Computed values

LDA predicts that Cd5HgS5Se (P3m1) has a heat of formation of -0.58 eV atom⁻¹. r2SCAN predicts that In3GaP3Bi (Pmm2) has a heat of formation of -0.24 eV atom⁻¹. MACE-MPA-0+D3(BJ) (machine-learned potential) gives AlO (I4/mmm) a heat of formation of -2.53 eV atom⁻¹. HSE06 predicts that CdZn3STe3 (R3m) has a calculated band gap Eg of 1.77 eV. HSE06 predicts that K2VBr3F (Immm) (in the K2VCl3F lattice) (remark: without LO-TO splitting) has a top zone-centre optical mode of 398 cm^-1. WC predicts that Mg2YSi2 (P4/mmm) (remark: without LO-TO splitting) has a top zone-centre optical mode of 482 cm^-1. LAK gives HfZrPt4Ni2 (I4/mmm) (remark: doubtful: it includes the strain energy of another functional's geometry) an enthalpy of mixing ΔH_mix from the P4/mmm end members HfPt2Ni and ZrPt2Ni of 1.394 meV atom⁻¹. PET-OMAD-S (machine-learned potential) predicts that Hf3Au2 (I4/mmm) has an elastic stiffness c44 of 84.77 GPa, a Poisson's ratio (Hill) of 0.303, a longitudinal wave velocity of the polycrystalline aggregate of 3.578 km/s, an aggregate shear-wave velocity VS of 1.902 km/s and a Debye temperature (elastic) of 235.1 K.